compound	space group	system	functional	result
In3GaP4	No. 38	(001)-plane biaxial strain: +1.5%	PET-MAD-S 1.6 (machine-learned potential)	energy relative to the unstrained cell 3.026 meV/atom; mean in-plane stress, positive in tension 1.315 GPa
Tl3SbTe3	No. 160	shear strain of +3% between the [1-100] and [0001] directions	PET-MAD-S 1.6 (machine-learned potential)	energy relative to the unstrained cell 0.502 meV/atom; shear stress 0.143 GPa
W2MoO9	Cmmm	+1.6% biaxial strain in the (100) plane, other dimensions held	MACE-MPA-0 (machine-learned potential)	energy relative to the unstrained cell 10.54 meV/atom; mean in-plane stress, positive in tension 6.509 GPa
BeCo2O3	No. 44	(001)-plane biaxial strain: -1%	SevenNet-l3i5 (machine-learned potential)	energy relative to the unstrained cell 0.562 meV/atom; mean in-plane stress, positive in tension -0.873 GPa
corundum-type indium sesquioxide	-	uniaxially strained by +2.25% along [11-20]	DFT (PBEsol)	energy relative to the unstrained cell 3.608 meV/atom; uniaxial stress, positive in tension 4.210 GPa
rock-salt TiC	Fm-3m	+1.5% biaxial strain in the (001) plane, other dimensions held	MEAM (force field)	energy relative to the unstrained cell 9.012 meV/atom; mean in-plane stress, positive in tension 8.607 GPa
TiNbCuAl5	No. 123	(001)-plane biaxial strain: -2%	PET-MAD-S 1.6 (machine-learned potential)	energy relative to the unstrained cell 11.06 meV/atom; mean in-plane stress, positive in tension -6.110 GPa
In3GaSe4	No. 121	uniaxially strained by +1.5% along [001]	DFT (PBEsol)	energy relative to the unstrained cell 1.202 meV/atom; uniaxial stress, positive in tension 1.033 GPa
BiSbSe2Te	No. 160	uniaxially strained by +2% along [1-100]	PBE+D3(BJ)	energy relative to the unstrained cell 2.105 meV/atom; uniaxial stress, positive in tension 1.181 GPa
Si2N2O	Cmc21	+1.2% biaxial strain in the (010) plane	PBE+D4	energy relative to the unstrained cell 3.358 meV/atom; mean in-plane stress, positive in tension 3.690 GPa
GeSi2O6	No. 21	uniaxially strained by +1% along [001]	DFT (PBEsol)	energy relative to the unstrained cell 0.332 meV/atom; uniaxial stress, positive in tension 0.796 GPa
KLuS2	R-3m	-1.5% biaxial strain in the (10-10) plane	PBEsol+D3(BJ)	energy relative to the unstrained cell 3.667 meV/atom; mean in-plane stress, positive in tension -1.797 GPa
GeC3Si6	No. 8	(001)-plane biaxial strain: -1%	PET-OMat-S (machine-learned potential)	energy relative to the unstrained cell 1.961 meV/atom; mean in-plane stress, positive in tension -2.178 GPa
BaZnAsF	P4/nmm	-0.8% uniaxial strain along [100]	r2SCAN meta-GGA	energy relative to the unstrained cell 0.404 meV/atom; uniaxial stress, positive in tension -0.763 GPa
Ca2ZnN2	No. 139	uniaxially strained by -2.4% along [110]	optB88-vdW	energy relative to the unstrained cell 4.578 meV/atom; uniaxial stress, positive in tension -3.918 GPa
Ta3NiSi4	No. 6	-4.5% (001) biaxial strain, out-of-plane dimension fixed	DFT (PBEsol)	energy relative to the unstrained cell 100.4 meV/atom; mean in-plane stress, positive in tension -27.69 GPa